## PtAuAgZn(110) [P4mm], film thickness 4.1 Å
DFT (r2SCAN) results
specific surface energy: 1.33 J m⁻²

## La₄Pt [I4/m], neutral native La interstitial, Pt-rich limit, 25-atom supercell
hybrid DFT (HSE06) results
remark: doubtful: it includes the strain energy of another functional's geometry
defect formation energy: 1.16 eV

## Sr₃Pt₇Zn₂ [C2/m], Ga dopant on a Zn site, 1 out of 6
BEEF-vdW results
remark: doubtful: it includes the strain energy of another functional's geometry
substitution energy E_sub: -0.36 eV

## ZrTi₂Se₆, neutral Se vacancy (next to 1 Ti and 2 Zr) in a sheet, supercell size: 27 atoms
DFT-PBEsol results
density of electronic states g(E) within roughly 0.4 eV on either side of the Fermi level: 0.480 states/eV per atom